Simulation summary

When CaLa2Ga2 [P4/mbm, tetragonal] is calculated with DFT-r2SCAN, the number of electrons in occupied 5d states per La atom is 2.2, the occupied La 5d band center relative to the Fermi level is -1.21 eV, the number of electrons in occupied 4f states per La atom is 0.1, the occupied La 4f band center relative to the Fermi level is -0.66 eV, the number of electrons in occupied 4s states per Ga atom is 1.2 and the occupied Ga 4s band center relative to the Fermi level is -5.57 eV. We ran r²SCAN+rVV10 on Ba3Ta2S7 [I4/mmm, tetragonal] and found that its number of electrons in occupied 5p states per Ba atom is 6.0, its occupied Ba 5p band center relative to the Fermi level is -13.65 eV, its number of electrons in occupied 5d states per Ta atom is 3.9, its number of electrons in occupied 3p states per S atom is 4.9 and its occupied S 3p band center relative to the Fermi level is -3.77 eV.